Calculated properties

monoclinic AlAs3Ga4P2 (No. 8) was studied in DFT-r2SCAN, where its average bond length from Al to its 4 closest atoms equals 2.400 angstrom and its average bond length from Ga to its 4 closest atoms equals 2.422 angstrom.